Simulation summary

r2SCAN+rVV10 run on Fm-3m ScAs(100) on C2/c CaGa4O7(110) (remark: this method failed a lab check: work of separation) finished: work of separation = 1.68 J/m²
r2SCAN+rVV10 run on I41/amd YSi2(001) on R-3c Zr3O(10-11) finished: work of separation = 3.39 J/m², shortest distance across = 2.64 Å, contact potential = 1.31 eV
r2SCAN+rVV10 run on IrF3(11-20)/Mg3Sb2(10-11) junction finished: work of separation = 2.61 J/m², shortest distance across = 1.88 Å, interface dipole = 2.67 eV
r2SCAN+rVV10 run on Sr2Ge(001)/Ba2NF(10-14) junction finished: work of separation = 0.61 J/m², shortest distance across = 2.53 Å, interface dipole = 1.33 eV
r2SCAN+rVV10 run on Im-3m Nb(111) on P6/mmm YSi2(11-20) finished: work of separation = 3.03 J/m², shortest distance across = 2.64 Å, contact potential = 0.12 eV
r2SCAN+rVV10 run on CuGaS2(110)/CaMg2As2(0001) junction finished: work of separation = 0.85 J/m², shortest distance across = 2.37 Å, interface dipole = 1.82 eV
r2SCAN+rVV10 run on CaF2(110) (fluorite structure) covered by Pt(001) (remark: this method failed a lab check: a work of adhesion's change between two substrates) finished: work of separation = 0.64 J/m², work of adhesion (at most twice the metal's surface energy) = 0.64 J/m², contact angle = 138 degrees
r2SCAN+rVV10 run on P-3m1 Ta2C(01-11) on Pm-3m AuZn(110) finished: work of separation = 2.95 J/m², shortest distance across = 2.12 Å, contact potential = -0.40 eV
r2SCAN+rVV10 run on Pnma BaCu2Se2(001) on Pnnm FeP2(010) finished: work of separation = 1.46 J/m², shortest distance across = 2.20 Å, interface dipole = -0.34 eV
r2SCAN+rVV10 run on 1T'-MoTe2(001)/TaSi2(10-10) junction finished: work of separation = 1.37 J/m², shortest distance across = 2.68 Å, contact potential = 0.87 eV
r2SCAN+rVV10 run on BaBr2(001)/MoSe2(0001) junction finished: work of separation = 0.28 J/m², shortest distance across = 3.44 Å, interface dipole = 0.20 eV
r2SCAN+rVV10 run on Ag(111) on ZrSi2(001) (C49 structure) finished: work of separation = 2.01 J/m², work of adhesion (at most twice the metal's surface energy) = 2.01 J/m², contact angle = 52 degrees, spacing = 2.02 Å
r2SCAN+rVV10 run on Bi(0001) on CaWO4(001) (scheelite structure) (remark: this method failed a lab check: a work of adhesion's change between two substrates) finished: work of separation = 0.29 J/m², work of adhesion (at most twice the metal's surface energy) = 0.29 J/m², contact angle = 94 degrees
r2SCAN+rVV10 run on ScPO4(100) (zircon structure) covered by CuPd(110) (remark: this method failed a lab check: a work of adhesion's change between two substrates) finished: work of separation = 0.73 J/m², work of adhesion (at most twice the metal's surface energy) = 0.73 J/m², contact angle = 129 degrees
r2SCAN+rVV10 run on MoP(10-11)/TiN(100) junction finished: work of separation = 2.25 J/m², shortest distance across = 2.19 Å, contact potential = 1.38 eV
r2SCAN+rVV10 run on Fd-3m YRh2(110) on P213 FeSi(110) (remark: this method failed a lab check: work of separation) finished: work of separation = 4.00 J/m²
r2SCAN+rVV10 run on Ni3C(11-23)/CaAg(010) junction finished: work of separation = 2.50 J/m², shortest distance across = 2.20 Å, contact potential = 2.59 eV
r2SCAN+rVV10 run on Ag(111) on TiSi2(111) (C54 structure) finished: work of separation = 1.71 J/m², work of adhesion (at most twice the metal's surface energy) = 1.71 J/m², contact angle = 68 degrees, spacing = 1.89 Å
r2SCAN+rVV10 run on LaNi2(111)/PdCu3(111) junction finished: work of separation = 2.89 J/m², shortest distance across = 2.51 Å, contact potential = -1.52 eV
r2SCAN+rVV10 run on P63/mmc PtSn(10-11) on P-3m1 TiS2(0001) (remark: this method failed a lab check: work of separation) finished: work of separation = 1.16 J/m²
r2SCAN+rVV10 run on VB(111) (CrB structure) covered by Cu(001) finished: work of separation = 3.82 J/m², work of adhesion (at most twice the metal's surface energy) = 3.82 J/m², contact angle = 27 degrees, spacing = 1.61 Å
r2SCAN+rVV10 run on hexagonal Si3N4(11-20)/MgB7(011) junction finished: work of separation = 2.66 J/m², shortest distance across = 1.56 Å, interface dipole = 1.74 eV
r2SCAN+rVV10 run on RuAl(110)/La2O2Te(103) junction (remark: this method failed a lab check: work of separation) finished: work of separation = 1.50 J/m²
r2SCAN+rVV10 run on RbNdS2(10-14)/cubic CdS(110) junction finished: work of separation = 0.67 J/m², shortest distance across = 2.61 Å, interface dipole = -1.62 eV
r2SCAN+rVV10 run on NbSe2Cl2 (2L) (remark: this method failed a lab check: work of separation) finished: work of separation = 0.233 J/m²
r2SCAN+rVV10 run on Ca(100)/Y2SiO5(11-1) junction (remark: this method failed a lab check: work of separation) finished: work of separation = 1.13 J/m²
r2SCAN+rVV10 run on Pm-3m BaSnO3(110) on Pnma Sb2Se3(100) finished: work of separation = 0.68 J/m², shortest distance across = 2.20 Å, interface dipole = -0.01 eV
r2SCAN+rVV10 run on Fm-3m PbS(100) on C2/m Lu2Si2O7(110) finished: work of separation = 0.58 J/m², shortest distance across = 2.41 Å, interface dipole = -0.80 eV
r2SCAN+rVV10 run on Cu2MgSiS4(110)/YVO4(110) junction finished: work of separation = 0.78 J/m², shortest distance across = 1.99 Å, interface dipole = 0.41 eV
r2SCAN+rVV10 run on SnO2(100)/cubic ZnS(110) junction finished: work of separation = 0.43 J/m², shortest distance across = 1.93 Å, interface dipole = 0.53 eV
r2SCAN+rVV10 run on P42/nmc ZrO2(101) on P3221 CaIr2P2(10-10) finished: work of separation = 1.13 J/m², shortest distance across = 2.08 Å, interface dipole = 0.34 eV
r2SCAN+rVV10 run on SnS2(0001)/PbTi3O7(001) junction finished: work of separation = 0.48 J/m², shortest distance across = 2.72 Å, interface dipole = -0.66 eV